## cation-ordered orthorhombic ZnTiN2 (110)
r2SCAN results
ionization energy: 4.89 eV

## Ag2PtF6 (0001) (R-3)
r2SCAN+D4 results
ionization energy: 7.59 eV

## BeSO4 (100) (I-4)
r2SCAN results
ionization energy: 9.10 eV

## Rb2TiO3 (010) (Cmce)
r2SCAN+rVV10 results
ionization energy: 4.01 eV

## ordered HgTe0.8S0.2 (11-20) (R3m)
r2SCAN results
ionization energy: 5.18 eV

## Sr3Ge2O7 (011) (P-1)
r2SCAN+rVV10 results
ionization energy: 5.73 eV

## Sc2O2S (10-10) (P63/mmc)
r2SCAN results
ionization energy: 5.99 eV

## Ag2MgSiSe4 (010) (Pc)
r2SCAN+rVV10 results
ionization energy: 5.85 eV

## PdPS (Pbcn), (100) surface
r2SCAN+rVV10 results
ionization energy: 5.89 eV

## Y2Ti2O5S2 (001) (I4/mmm)
r2SCAN results
ionization energy: 6.95 eV

## Ba3Ti2O7 (I4/mmm), (001) surface
r2SCAN results
ionization energy: 3.36 eV

## Gd2GeB2O8 (100) (Pbcn)
r2SCAN results
ionization energy: 7.04 eV

## Li2BaTa2O7 (001) (I4/mmm)
r2SCAN+rVV10 results
ionization energy: 6.03 eV

## MgScAlO4 (P2/m), (001) surface
r2SCAN+rVV10 results
ionization energy: 6.94 eV

## Li2SnSeS2 (100) (Cmc21)
r2SCAN results
ionization energy: 6.19 eV

## rhombohedral Al4C3 (0001) (R-3m)
r2SCAN+rVV10 results
ionization energy: 4.16 eV

## double perovskite Sr2LaBiO6 (11-3)
r2SCAN results
ionization energy: 5.00 eV

## Mg2NbN3 (10-1) (C2/m)
r2SCAN results
ionization energy: 4.51 eV

## MgGa2SnN4 (110) (Pmn21)
r2SCAN results
ionization energy: 5.42 eV

## MgCd2Se3 (010) (Imm2)
r2SCAN+rVV10 results
ionization energy: 6.31 eV

## Gd2ZrO5 (310) (C2/c)
r2SCAN results
ionization energy: 5.52 eV

## AgAlSnS4 (110) (P4122)
r2SCAN results
ionization energy: 5.76 eV

## GaSiO3 (10-11) (P-31m)
r2SCAN results
ionization energy: 7.20 eV

## Rb2CdSnTe4 (110) (I-42m)
r2SCAN+rVV10 results
ionization energy: 3.43 eV